Simulation summary

MgAg2Cu (Fmmm, No. 69) was studied in DFT-HSE06, where its calculated E_g equals 0.00 eV.
Within r²SCAN+rVV10, MoTe2 (P-6m2) is found to have a calculated E_g of 0.94 eV. In experiments on MoTe2 (2H, P63/mmc), the band gap is 1.0 eV (bulk, indirect).